Simulation summary

crystal & space group & theory & result \\
\hline
Pd$_2$Ta & No. 139 & DFT (LDA) & formation energy from the elements -0.48 eV per atom \\
Na3BeZn2P3 & Cmcm & DFT (r2SCAN) & mass per unit volume 2.95 g/cc; E$_{hull}$ (compound itself excluded from the hull) 1 meV/atom; cohesive energy 2.81 eV per atom \\